PbHgSeTe [P3m1, no. 156]; r²SCAN; volume 37.2 Å³ per atom
SnGe3S4 [Pm, no. 6], +1% uniaxial strain along [100], other dimensions held; PBEsol; energy relative to the unstrained cell 0.399 meV/atom; uniaxial stress, positive in tension 0.658 GPa
CuZr [Pm-3m], -1.5% biaxial strain in the (111) plane; LDA; lowest optical phonon at the zone centre (negative if imaginary) 155.5 cm⁻¹
Co2Cl3Br3, nanosheet; PBE; lowest optical phonon at the zone centre (negative if imaginary) 86.95 cm⁻¹